When α-SnO is calculated with PBE+D3(BJ), the a is 3.844 angstrom, the unit-cell parameter c is 4.742 angstrom, the density is 6.384 g/cm3, the average nearest-neighbor distance ⟨d_NN⟩ is 2.245 angstrom and the average layer spacing d_avg is 4.742 angstrom. As measured, it has a = 3.796 Å (litharge type (B10)) and a density of 6.446 g/cm³ (tetragonal, 273 K).